Computed values

- LaYRh2In4 [C2/m], 2 + 2 superlattice: DFT (PBEsol) D(E) averaged from about 0.4 eV below to about 0.4 eV above EF 0.515 states/eV per atom
- CoNi [P4/nmm], 2 + 2 superlattice: DFT-LDA cell volume per atom 10 Å^3/atom
- GaTiZrC [Pm], (1,1) superlattice: SevenNet-0 (machine-learned potential) cell volume per atom 16 Å^3/atom
- Bi2AlSr [P4/mmm]: DFT (PBEsol) enthalpy of formation -0.3 eV atom⁻¹
- AuPt8NiRu2 [Pmm2], (1,1) superlattice: PET-OMat-S (machine-learned potential) K0 228 GPa
- InScO3 [R3c]: r2SCAN meta-GGA cell volume per atom 12 Å^3/atom
- ordered Si0.5Ge0.5 [P21], (4,4) superlattice: DFT (PBEsol) theoretical band-gap energy 0.8 eV [experimental value: Si0.5Ge0.5 (alloy, amorphous): optical gap = 1.43 eV (film, hydrogenated a-Si,Ge:H, about 50 at.% Ge, magnetron sputtered, Tauc plot)]
- CoCaSi [P4/nmm]: DFT (PBEsol) D(E) averaged from about 0.4 eV below to about 0.4 eV above EF 0.634 states/eV per atom
- Cu2AgIn [Pmmn]: vdW-DF2 D(E) averaged from about 0.4 eV below to about 0.4 eV above EF 0.279 states/eV per atom
- LuOBr, ultrathin sheet, bilayer, parallel stacking, Br over Br: SevenNet-l3i5+D3(BJ) (machine-learned potential) binding energy per unit area between the two layers 0.188 J m-2
- SnSi2Ge2C [Pm], (1,1) superlattice: r2SCAN meta-GGA theoretical band-gap energy 0.0 eV
- Rh2HfAs2 [P-3m1]: PET-OMat-S (machine-learned potential) enthalpy of formation -0.6 eV atom⁻¹
- Cd4CoCu3 [P4/mmm]: DFT (PBEsol) net spin moment 0.1 μ_B/atom
- ordered Zr0.5Ti0.5PtSi2 [C2/m], (2,2) superlattice: DFT-LDA (remark: doubtful: it includes the strain energy of another functional's geometry) enthalpy of formation -0.8 eV atom⁻¹
- MnOF2 [P4/mmm]: r2SCAN+rVV10 D(E) averaged from about 0.4 eV below to about 0.4 eV above EF 0.335 states/eV per atom, spin polarisation near the Fermi level 100 %, highest spin magnetic moment among all atomic sites 3.135 μ_B
- In2Au [P63/mmc]: r2SCAN meta-GGA enthalpy of formation -0.2 eV atom⁻¹ [experimental value: In2Au (Fm-3m): formation enthalpy = -18 kcal/mol, or -0.26 eV/atom (298.15 K)]